Computed values

Calculations on N substituting for O in zincite (ZnO) (charge 0, spin 1/2, about Cs symmetry, nucleus: Zn with 3 O at 1.96 to 1.98 Å and 1 N at 2.01 Å, 2.01 Å from the atom with the most spin) with PBEsol on HSE06 geometries (remark: its structure isn't quite that of the measured centre; the isotropic part lacks core polarization) yield an isotropic ⁶⁷Zn hyperfine coupling a of -5.42 MHz and an axial ⁶⁷Zn hyperfine coupling b (A∥ = a + 2b) of 5.36 MHz.